Calculated properties

1. HfTi2Mo3N6 (P3m1), +1.6% biaxial strain in the (0001) plane: DFT-r2SCAN ε_⊥ (normal to the (0001) plane) -1.018 %
2. tetragonal KLaRu₂O₆ (#123), [100], [001] shear strain component = +2.25%: DFT-PBE D(E) averaged from about 0.2 eV below to about 0.2 eV above E_F 0.703 states/eV per atom, elastic strain energy 1.323 meV/atom, stress in shear 1.522 GPa
3. Sn3S4Se2 (P-3m1), P-3m1 order with 33% unlike pairs: PBE0@PBE calculated direct gap E_g,dir 2.564 eV
4. PdPtSbSn (P3m1), on the lattice of PdPtSbBi: DFT (LDA) D(E) averaged from about 0.2 eV below to about 0.2 eV above E_F 0.459 states/eV per atom, mean magnitude of the group velocity on the Fermi surface 7.113 10⁵ m/s